| compound | symmetry | system | method | surface energy [J/m²] |
|---|---|---|---|---|
| cubic Fe7Ge | Fm-3m | (111) surface | r²SCAN | 2.04 |
| (XeF2)(N2O4) | P-1 | (001) surface | r2SCAN+rVV10 | 0.16 |
| monoclinic Ag2CO3 | - | (100) surface | r²SCAN | 0.34 |
| tetragonal Ta5Re3 | P4/mmm | (110) surface | r²SCAN | 3.28 |